Calculated properties

formula	space group	method	result	observed
triclinic Ag9Ge2O8(NO3)	P1, no. 1	r2SCAN	modulus of elasticity in shear 13.4 GPa; Young's modulus 37.9 GPa; negative ratio of transverse to axial strain 0.41; density 6.54 g/cc; hydrostatic bulk modulus 61.5 GPa; elastic anisotropy (universal index) 1.5	-
orthorhombic BaSr2Pt	Cmcm, no. 63	r²SCAN+rVV10	average Bader volume per Ba atom 40.7 Å3; average Bader volume per Sr atom 34.3 Å3; average Bader volume per Pt atom 48.6 Å3	-
Ce2H2BrCl3	P3m1	r²SCAN+rVV10	modulus of elasticity in shear 17.5 GPa; Young's modulus 43.2 GPa; negative ratio of transverse to axial strain 0.24; density 4.31 g/cc; hydrostatic bulk modulus 21.4 GPa; elastic anisotropy (universal index) 4.2	-
cubic BaMnF6	Fm-3m, no. 225	r²SCAN+U	E_above_hull 90 meV atom⁻¹; density 3.01 g/cc	BaMnF6 (BaGeF6 type, R-3m): density = 4.58 g/cm³ (X-ray density)
tetragonal ScTiAl2	P4/mmm, no. 123	r2SCAN	interband ε_2 at 3 eV 13; interband ε_2 at 5 eV 11	-
tetragonal ScMnRuSi2	I-4m2, no. 119	r2SCAN	maximum ρλ over the transport axes 19.8 ×10⁻¹⁶ Ω m²; transport spin polarization 39 %	-
tetragonal LiBaZr2F11	I4/m, no. 87	HSE06	computed minimum direct energy gap 8.30 eV; computed band gap in the presence of spin-orbit coupling 8.30 eV	-
C7H7BrO	P21	r²SCAN+rVV10	B/G 2.32; longitudinal sound velocity 3.31 km s⁻¹; transverse speed of sound 1.73 km s⁻¹; average speed of sound 1.94 km s⁻¹; Debye temperature 264 K; κ_min 0.79 W/mK	-
monoclinic Y6ON5	C2/m, no. 12	r2SCAN	average Bader volume per Y atom 13.2 Å3; average Bader volume per O atom 14.3 Å3; average Bader volume per N atom 16.1 Å3	-
Ca3MnP3	Imm2	r2SCAN	11 component of the elastic stiffness tensor in Voigt notation 109 GPa; 12 component of the elastic stiffness tensor in Voigt notation 27.7 GPa; 13 component of the elastic stiffness tensor in Voigt notation 42.2 GPa; 22 component of the elastic stiffness tensor in Voigt notation 99.3 GPa; 23 component of the elastic stiffness tensor in Voigt notation 39.1 GPa; 33 component of the elastic stiffness tensor in Voigt notation 94.1 GPa	-
monoclinic SrCa2F7	C2/m, no. 12	r2SCAN	F–F nearest-neighbor distance 2.15 Å; shortest Ca–F bond length 2.33 Å; shortest Sr–F bond length 2.45 Å	-
triclinic C19H17NO3	P-1, no. 2	r²SCAN+rVV10	effective mass of electrons 39.00 m₀	-